First-principles data

At the rev-vdW-DF2//r²SCAN+rVV10 level, MoO2Cl2 adsorbed on bare TiN(100) (1.16 nm² cell) (remark: not checked against measurements) shows an energy change on adsorption of the intact molecule (negative if bound) of -4.16 eV.

According to optB88-vdW//r²SCAN+rVV10, HfCl4 adsorbed on a full inhibitor layer of (dimethylamino)trimethylsilane (bound by SiMe3(NMe2) + H* → SiC3H9* + C2H7N; 2.5 per nm²) on amorphous Si2N2O surface terminated with 1.7 NH2, 3.4 OH and 3.4 NH groups per nm² (simulation cell cross-section 1.18 nm²) (remark: not checked against measurements; one patch of a glass that a learned potential made; the slab has a lower form) has an energy change on adsorption of the intact molecule (negative if bound) of -0.56 eV.

At the rev-vdW-DF2//r²SCAN+rVV10 level, tetrakis(dimethylamido)hafnium adsorbed on bare WC(0001), ending in W (simulation cell cross-section 0.88 nm²) (remark: not checked against measurements) shows an energy change on adsorption of the intact molecule (negative if bound) of -3.59 eV.

According to r²SCAN+rVV10, dichlorobis(cyclopentadienyl)hafnium adsorbed on amorphous Ta2O5 with 4.7 OH per nm² (1.27 nm² cell) (remark: not checked against measurements; one patch of a glass that a learned potential made; the slab has a lower form) has an energy change on adsorption of the intact molecule (negative if bound) of -1.47 eV.

According to optB88-vdW//r²SCAN+rVV10, HCOOH adsorbed on amorphous Al2O3 with 7.2 OH per nm² (1.11 nm² cell) (remark: not checked against measurements; includes a surface proton's move; one patch of a glass that a learned potential made; the slab has a lower form) has an energy change on adsorption of the intact molecule (negative if bound) of -1.24 eV.

At the rev-vdW-DF2//r²SCAN+rVV10 level, MoOCl4 adsorbed on a full inhibitor layer of pyridine (bound by pyridine → C5H4N* + ½ H2; 4.7 per nm²), less one molecule per cell, on W(110) (clean surface) (simulation cell cross-section 1.48 nm²) (remark: not checked against measurements; the inhibitors move aside, over an unknown barrier) shows an energy change on adsorption of the intact molecule (negative if bound) of -2.32 eV.

At the rev-vdW-DF2//r²SCAN+rVV10 level, 1,3-diisopropylimidazol-2-ylidene adsorbed on a-SiO2 (4.1 OH/nm²) (simulation cell cross-section 1.45 nm²) (remark: not checked against measurements; one patch of a glass that a learned potential made; the slab has a lower form) shows an energy change on adsorption of the intact molecule (negative if bound) of -1.61 eV.

According to r²SCAN+rVV10, tricarbonyl(trimethylenemethane)ruthenium adsorbed on a full inhibitor layer of ethanethiol (bound by EtSH → C2H5S* + ½ H2; 6.1 per nm²) on Cu(111) (clean surface) (simulation cell cross-section 1.48 nm²) (remark: not checked against measurements) has an energy change on adsorption of the intact molecule (negative if bound) of -0.33 eV.

According to rev-vdW-DF2//r²SCAN+rVV10, H2 adsorbed on a full inhibitor layer of (dimethylamino)trimethylsilane (bound by SiMe3(NMe2) + H* → SiC3H9* + C2H7N; 2.7 per nm²) on amorphous WO3 surface bearing 4.1 OH groups per square nanometer, a model of the native oxide on W metal (simulation cell cross-section 1.46 nm²) (remark: r2SCAN+rVV10 missed its lab check on layers' densities and losses; one patch of a glass that a learned potential made) has an energy change on adsorption of the intact molecule (negative if bound) of -0.08 eV.

At the r²SCAN+rVV10 level, HfCl4 adsorbed on a full inhibitor layer of aniline (bound by aniline + OH* → C6H6N* + H2O; 4.2 per nm²) on a-HfO2 (6.7 OH/nm²) (simulation cell cross-section 1.19 nm²) (remark: not checked against measurements; one patch of a glass that a learned potential made) shows an energy change on adsorption of the intact molecule (negative if bound) of -0.61 eV.

According to ωB97M-V//r²SCAN+rVV10, tetrakis(dimethylamido)hafnium adsorbed on OH-terminated 4H-SiC(0001) (one OH per surface Si atom) (simulation cell cross-section 0.98 nm²) (remark: not checked against measurements; on the hexagonally stacked one of this polytype's two terraces) has an energy change on adsorption of the intact molecule (negative if bound) of -0.92 eV.

At the optB88-vdW//r²SCAN+rVV10 level, HfCl4 adsorbed on a full inhibitor layer of aniline (bound by aniline → C6H6N* + ½ H2; 2.0 per nm²) on bare Co(0001) (1.47 nm² cell) (remark: not checked against measurements; the inhibitors move aside, over an unknown barrier) shows an energy change on adsorption of the intact molecule (negative if bound) of -1.94 eV.